Computed values

Q: What does LDA + Kubo-Greenwood on PBEsol geometries give for amorphous-phase Ru₃₆Al₅₄N₁₀ (melt-quenched, atoms at rest) (remark: the same calculation in r2SCAN missed its lab check on glasses; the true value may be far higher, owing to localization; a learned potential made the glass)?
A: The residual resistivity is 316 μΩ cm.